First-principles data

compound	system	functional	remark	result
interface of MgSe with GaAsSb (43.75% Sb), (110) orientation, at the in-plane lattice constant of InP	-	HSE06 + SOC	this method failed a lab check: barrier for electrons	conduction-band edge of GaAs0.5625Sb0.4375 above that of MgSe -0.572 eV
rhombohedral Ti5Al2C3(0001)/hexagonal PbI2(0001) [4H polytype]	-	r²SCAN+rVV10	this method failed a lab check: work of separation	ideal work of separation (W_sep) 1.28 J/m^2
tetragonal AlInAs2(112) [zincblende (110)] on a tetragonal InGaP2(112) [zincblende (110)] substrate, coincidence cell 2	-	r²SCAN+rVV10	not checked against measurements	valence-band edge of AlInAs2 above that of InGaP2 0.23 eV; conduction-band edge of AlInAs2 above that of InGaP2 -0.02 eV
Cu(001) on CaWO4(001) (scheelite structure)	-	r²SCAN+rVV10	-	equilibrium interfacial distance d_0 2.10 Å
C54-TiSi2(010)/Si(001) interface with Al substituted for Si	0.67 × 10¹⁴ atoms per square centimeter	DFT (r2SCAN)	an idealized interface; this method failed its lab check	n-SBH shift relative to the undoped interface 0.03 eV
pyroxene-type BiGaO3(100) on a SiO2(110) (I-42d) substrate	-	r²SCAN+rVV10 with HSE06 band edges	-	valence-band edge of BiGaO3 above that of SiO2 2.26 eV; conduction-band edge of BiGaO3 above that of SiO2 -2.63 eV
Co-for-Ti substitution at the C49-TiSi2(010)//Si(001) interface	1.69 × 10¹⁴ atoms per square centimeter	hybrid DFT (HSE06)	another sort of site lies lower; a lone dopant may differ; an idealized interface; the same calculation in r2SCAN failed its lab check	n-SBH shift relative to the undoped interface 0.07 eV
P3121 GeO2(10-11) on Fd-3m C(110)	-	r²SCAN+rVV10	-	shortest interatomic distance across the interface 1.39 Å